According to r²SCAN+rVV10, a surface Hf atom (bonded to 4 O and 2 F, and to O of the adsorbate; 0.9 Å below the adsorbate-free surface's top heavy atom) beside intact adsorbed MoO2Cl2 on fluorinated monoclinic HfO2(001), with 7.6 bridging F per nm² (coverage 0.95 per nm²) (remark: one of several forms of this termination; the surface is metastable, as it has a lower form; partly dissociated, with a bond stretched by over 18%) has a smallest bonded Hf–O distance of 1.93 Å, a length of the longest hafnium–oxygen bond of 2.32 Å, a smallest bonded Hf–F distance of 2.09 Å, a length of the longest hafnium–fluorine bond of 2.16 Å and a Hf(surface)-O(adsorbate) bond distance of 2.21 Å.